AcMnTeO6 (space group Cc, no. 9)
functional: r2SCAN+U
VB effective density of states at room temperature: 1.8e+20 per cm³
energy offset ΔE to the next same-spin valence band: 0.00 eV
E_VBM − E_VBM(opposite spin): 1.74 eV

KTl2YBr6 (space group R3, no. 146)
functional: r2SCAN with spin–orbit coupling
r²SCAN energy gap with spin-orbit interaction: 3.96 eV

Ti3InAl2 (space group P4/mmm, no. 123)
functional: r2SCAN
C11: 213 GPa
C12: 61.1 GPa
C13: 79.6 GPa
C33: 179 GPa
C44: 103 GPa
C66: 49.5 GPa

NH4MgPO4·6H2O (space group Pmn21)
functional: r2SCAN+rVV10
EFG tensor eigenvalue V_zz for N: -0.66 ×10²¹ V/m²
nitrogen electric field gradient (EFG) asymmetry parameter: 0.93
magnitude of the N quadrupole coupling constant: 0.329 MHz
highest zero-field quadrupole resonance frequency of the N nuclei: 0.323 MHz
EFG tensor eigenvalue V_zz for Mg: 0.78 ×10²¹ V/m²
magnesium electric field gradient (EFG) asymmetry parameter: 0.44